First-principles data

compound; system; functional; remark; piezoelectric coupling coefficient kt^2 [%]
wurtzite ZnO alloyed with Na and Al at 25% and 25% of the cation sites, respectively; zero external stress, random alloy modelled by one Zn24Na12Al12O48 SQS; r²SCAN+rVV10; not checked against measurements; 13.0
wurtzite GaN with Mg on 16.7% of the cation sites and Hf on 16.7% of the cation sites; (0001) film at 0% biaxial strain, one quasi-random Ga32Mg8Hf8N48 cell; DFT-r2SCAN; not checked against measurements; 8.0
Cd-doped wurtzite ZnS with Cd on 41.7% of cation sites; zero external stress, random alloy modelled by one Zn28Cd20S48 SQS; DFT-HSE06; not checked against measurements; 0.8
wurtzite GaN with Be on 8.33% of the cation sites and Hf on 8.33% of the cation sites; stress-free, one quasi-random Ga40Be4Hf4N48 cell; DFT-HSE06; not checked against measurements; 2.6